First-principles data

Calculations on Ag2 Al2 S3 Te1 (space group C2, monoclinic) with r2SCAN meta-GGA yield a formation energy of -0.8 eV/atom.
Calculations on Gd5 O12 Ru2 (space group C2/m, monoclinic) with Boltzmann equation in r2SCAN yield a share of the lattice thermal conductivity that is tunnelling between modes at 300 K by the Boltzmann equation in r2SCAN of 3.98 % and a mean width of the phonons, as a share of their frequency, at 300 K by the Boltzmann equation in r2SCAN of 1.29 %.
Calculations on Bi3 Np1 (space group I4/mmm, tetragonal) with r2SCAN meta-GGA yield a share of sunlight that a flat surface absorbs of 33 %, a transmittance of daylight through a film 10 nm thick of 25 %, a plasmonic quality −ε1/ε2 at 633 nm of 0.50, a reflectance at 633 nm of 64 % and a redness a* less yellowness b* of 2.9.
With r2SCAN+rVV10, we obtain for CeAgPO (space group R-3m) a volume of 18 Å³/atom.
Calculations on Er1 Fe3 Mn3 Sn6 (space group P6mm, hexagonal) with r2SCAN meta-GGA yield a volume of 18 Å³/atom.
With r2SCAN meta-GGA, we obtain for Gd2 Ir1 Rh1 (space group Fm-3m, cubic) a shear modulus of 38 GPa and a Young's modulus of 104 GPa.
Calculations on Na3 O6 Sr2 Ta1 (space group C2/m, monoclinic) with PBE0 yield an electronic permittivity of 3.11, a lowest optical vibration at Γ of 87 cm⁻¹ and a highest vibration at Γ, with the longitudinal shift of 677 cm⁻¹.
Calculations on SrSn3S4 (space group Pm) with HSE06 hybrid DFT yield a theoretical band gap of 1.1 eV.
With r2SCAN meta-GGA, we obtain for Au4 In2 Pd1 (space group I4/mmm, tetragonal) a bulk modulus of 127 GPa.
With HSE06 hybrid DFT, we obtain for Cd2 Hg1 S1 Se2 (space group Cmc2<sub>1</sub>, orthorhombic) a theoretical least direct gap of 1.20 eV.
Calculations on Be1 Hg3 Se4 (space group P-43m, cubic) with r2SCAN meta-GGA yield a formation energy of -0.4 eV/atom.
Calculations on In2 S4 Te1 (space group I4/m, tetragonal) with HSE06 with spin-orbit coupling where it matters, over all directions yield a mean electron effective mass of 0.33 m_e.
Calculations on Hg1 Li1 O4 V1 (space group P-42<sub>1</sub>m, tetragonal) with HSE06 hybrid DFT yield a theoretical band gap of 3.9 eV.
With r2SCAN meta-GGA, we obtain for Magnéli phase tetravanadium heptoxide (110) a work function of 4.3 eV.
Calculations on GaAlSnTe (space group Cc) with r2SCAN's bands fitted to HSE06's (with spin-orbit coupling) yield a band gap of the bands used, in HSE06 with spin-orbit coupling of 1.04 eV.
With r2SCAN meta-GGA, we obtain for La1 Mn1 N1 P1 (space group P4/nmm, tetragonal) a net magnetic moment of 0.5 μB/atom.
With HSE06, of the electrons alone, at long wavelengths, we obtain for Dy2 Pb1 S4 (space group Pnma, orthorhombic) a birefringence of 0.039 and a refractive index of 2.587.
Calculations on Mg1 N4 Ti3 (space group Cmmm, orthorhombic) with r2SCAN meta-GGA yield a ratio of the second-greatest to the greatest of the three principal plasma energies of 1, a share of sunlight that a flat surface absorbs of 49 %, a transmittance of daylight through a film 200 nm thick of 1 %, a plasmonic quality −ε1/ε2 at 555 nm of 0.00, a reflectance at 555 nm of 19 % and a contrast of the reflectance between polarisations at 555 nm of 5 points.
Calculations on Mg2 Na2 O3 (space group P2<sub>1</sub>/c, monoclinic) (temperature: 300) with r2SCAN meta-GGA yield a lattice thermal conductivity in its best direction at 300 K by the Boltzmann equation in r2SCAN of 3.51 W/(m K), a mean lattice thermal conductivity with one isotope of each element at 300 K by the Boltzmann equation in r2SCAN of 2.56 W/(m K), a share of the heat-carrying phonons' scattering that is by four-phonon collisions at 300 K by the Boltzmann equation in r2SCAN of 24.8 %, a free path beyond which half of the heat is carried at 300 K by the Boltzmann equation in r2SCAN of 1.6 nm, a lattice thermal conductivity along a at 300 K by the Boltzmann equation in r2SCAN of 3.48 W/(m K) and a lattice thermal conductivity along b at 300 K by the Boltzmann equation in r2SCAN of 1.98 W/(m K).
Calculations on Mg2 N3 Sb1 (space group C2/m, monoclinic) (temperature: 600, bands: hse06, carriers: holes, doping: 19) with AMSET without the carriers' screening of phonons (r2SCAN's bands fitted to HSE06's, with spin-orbit coupling) yield a mobility of holes at 600 K by AMSET of 7 cm²/(V s), a mobility of holes at 600 K by AMSET along the second-best axis of 8 cm²/(V s), a share of polar phonons in the pure crystal's scattering of holes at 600 K of 90 %, a rate at which polar phonons scatter holes in the pure crystal at 600 K of 190.6 per ps, a mobility with 10¹⁹ holes per cm³ at 600 K by AMSET of 6 cm²/(V s) and a conductivity with 10¹⁹ holes per cm³ at 600 K by AMSET of 10 S/cm.
With r2SCAN+U, with HSE06's ε∞, we obtain for neodymium orthoferrite (NdFeO<sub>3</sub>) a highest vibration at Γ, with the longitudinal shift of 659 cm⁻¹ and a static birefringence of 0.225.
Calculations on Bi1 S1 Se4 (space group P2/m, monoclinic) with rev-vdW-DF2 yield a net magnetic moment of 0.0 μB/atom.
With G₀W₀@r2SCAN, we obtain for Cu1 Pt2 Ti1 (space group I4/mmm, tetragonal) a lifetime of electrons at 2 eV by G0W0 of 4.3 fs, an inelastic mean free path of electrons at 2 eV by G0W0 of 1.1 nm, an inelastic mean free path of electrons at 5 eV by G0W0 of 1.2 nm, a lifetime of holes at 2 eV by G0W0 of 14.4 fs and an inelastic mean free path of holes at 2 eV by G0W0 of 3.6 nm.
Calculations on Ba4 Bi3 O10 (space group I4/mmm, tetragonal) with r2SCAN, with independent particles yield a film's extinction coefficient k at 193 nm of 0.92, a film's refractive index n at 193 nm of 2.26 and a thickness for an optical density of 3 at 193 nm of 113 nm.
Calculations on Ba2TmCu3O7 (space group Pmmm) (wavelength: 555, thickness: 200) with PBEsol, from the optical spectrum yield a plasma energy of the free electrons of 3.23 eV.
Calculations on Fe14CoGa (space group Cmmm) (wavelength: 633, thickness: 10) with r2SCAN meta-GGA yield a least plasma energy over polarisations of 4.83 eV, a ratio of the second-greatest to the greatest of the three principal plasma energies of 0.94, a reflectance at 633 nm of 55 %, a plasmonic quality −ε1/ε2 at 633 nm of 0.16, a lightness L* of 78 and a redness a* of 1.
With HSE06, on the structure from r2SCAN+U, of the electrons alone, at long wavelengths, we obtain for CuCr2O4 (space group I41/amd) a birefringence of 0.065 and a refractive index of 2.316.
With r2SCAN meta-GGA, we obtain for KSmS2 (space group R-3m) a density of 3.89 g/cm³ and an energy above competing phases of -189 meV/atom.
With derived from displacements and Berry phases for the dielectric response (r2SCAN+U), we obtain for Co(VO)2(PO4)2 (space group P21/c) a lowest polar vibration of 156 cm⁻¹.
Calculations on Nb3SiC (space group Cmcm) with r2SCAN+rVV10 yield a volume of 14 Å³/atom.
Calculations on Al2 P1 Sb1 (space group I-42d, tetragonal) with strained cells' stresses (r2SCAN) yield a longitudinal modulus, as AMSET was given it of 126 GPa.
Calculations on Bi1 Cl2 Nd1 O2 (space group P4/nmm, tetragonal) (temperature: 300) with HSE06+D3 yield a lattice thermal conductivity in its best direction at 300 K by the Boltzmann equation in HSE06 of 3.69 W/(m K), a mean lattice thermal conductivity with one isotope of each element at 300 K by the Boltzmann equation in HSE06 of 2.82 W/(m K), a share of the heat-carrying phonons' scattering that is by four-phonon collisions at 300 K by the Boltzmann equation in HSE06 of 12.0 %, a free path beyond which half of the heat is carried at 300 K by the Boltzmann equation in HSE06 of 7.5 nm, a lattice thermal conductivity along a at 300 K by the Boltzmann equation in HSE06 of 3.69 W/(m K) and a lattice thermal conductivity along b at 300 K by the Boltzmann equation in HSE06 of 3.69 W/(m K).